First-principles data

C<sub>17</sub>H<sub>11</sub>AuClN<sub>5</sub>Pt (Cmc2<sub>1</sub>) | r2SCAN+rVV10 | field gradient Vzz (Au) -62.0 ×10²¹ V/m² | field gradient's asymmetry (Au) 0.19 | quadrupole coupling size (Au) 821 MHz | highest NQR line (Au) 413 MHz
Sr4AgAu (P4/mmm) | DFT-r2SCAN | spin polarisation at Fermi level 4 %
Ba<sub>2.25</sub>Sr<sub>0.75</sub>GeO (Pnma), substitutionally disordered alloy | DFT-HSE06 | calculated band gap with spin-orbit coupling 0.56 eV | calculated gap bowing 0.24 eV
melt-quenched amorphous As<sub>7</sub>Se<sub>65</sub>Te<sub>28</sub> | r2SCAN+rVV10 | formation energy 0.067 eV/atom
magnesium beryllium sulfide (MgBeS<sub>2</sub>) (I-42d), Mg self-interstitial | r2SCAN with HSE06 band edges (remark: further charges may be stable) | unpaired electrons (charge 0) 0.00
uranium titanium antimonide (U<sub>3</sub>TiSb<sub>5</sub>) (P6<sub>3</sub>/mcm) | r2SCAN+rVV10 | mean Bader charge (U) 1.37 e | mean Bader charge (Ti) 1.19 e | mean Bader charge (Sb) -1.06 e
calcium cobalt scandium oxide (Ca<sub>3</sub>CoScO<sub>6</sub>) (R-3c), hole transport | HSE06+SOC | Seebeck coefficient at 900 K (doping 1e+18 per cm³) 823 μV/K | Seebeck coefficient at 900 K (doping 1e+19 per cm³) 625 μV/K | Seebeck coefficient at 900 K (doping 1e+20 per cm³) 428 μV/K | Seebeck coefficient at 900 K (doping 1e+21 per cm³) 239 μV/K
RbZr2(PO4)3 (R-3c), Nb on Zr's site, in the growth that favours it most | r2SCAN with HSE06 band edges | formation energy with Fermi level in mid gap -0.49 eV
Rh-Ir-Zn compound Rh<sub>2</sub>IrZn<sub>5</sub> (I4/mmm), Ir-193 Moessbauer spectrometry | DFT-r2SCAN | quadrupole splitting (Ir) 2.86 mm/s | field gradient Vzz (Ir) 18.5 ×10²¹ V/m² | field gradient's asymmetry (Ir) 0.00
Be<sub>0.75</sub>Mn<sub>0.25</sub>Se (F-43m), substitutionally disordered alloy | DFT-r2SCAN | mixing energy 46.0 meV/atom | interaction parameter 0.491 eV per shared site | net spin moment 0.00 μB/atom | volume above Vegard's law 0.2 %
calcium aluminum oxide (Ca<sub>12</sub>Al<sub>14</sub>O<sub>33</sub>) (I-4), hole transport | HSE06+SOC (remark: The holes are so heavy that they may hop rather than move in bands, which the calculation assumes) | Seebeck coefficient at 900 K (doping 1e+21 per cm³) 113 μV/K
LaPtGe2 (Immm) | DFT-r2SCAN | field gradient Vzz (Pt) 9.42 ×10²¹ V/m² | field gradient's asymmetry (Pt) 0.83